First-principles data

At the r2SCAN+D3(BJ) level, ZnP2Te (space group R3m, #160) shows an energy of formation of 0.05 eV per atom. According to vdW-DF3-opt1, LiHfRhSi (space group F-43m, #216) has an energy of formation of -0.79 eV per atom.